La4GePSe2 (P2/m) was studied in r²SCAN+rVV10, where its minimum lanthanum–phosphorus bond distance d_min equals 3.00 Å, its minimum lanthanum–germanium bond distance d_min equals 3.02 Å and its minimum lanthanum–selenium bond distance d_min equals 3.11 Å.
barium strontium manganese selenide (BaSr2MnSe4) (Cmcm) was studied in r²SCAN+rVV10, where its minimum manganese–selenium bond distance d_min equals 2.49 Å, its minimum strontium–selenium bond distance d_min equals 3.01 Å and its minimum barium–selenium bond distance d_min equals 3.36 Å.